{"formula": "C₉H₉N₅O₃", "sg": "Cc, No. 9", "xc": "r2SCAN+SOC", "magnitude of the valence-band spin splitting [meV]": 1, "conduction-band spin splitting [meV]": 0.00}
{"formula": "Na₄CrO₄", "sg": "P1̄, No. 2", "xc": "HSE06", "theoretical smallest direct gap [eV]": 3.41}
{"formula": "YAu₂Al₂", "sg": "P4/nmm, No. 129", "xc": "r2SCAN", "hyperbolic window width [eV]": 0.00, "mean interband ε″ (800–2500 nm)": 28}
{"formula": "C₇H₁₀OS₄Si", "sg": "P1̄, No. 2", "xc": "r2SCAN+rVV10", "formation energy per atom [eV per atom]": -0.12}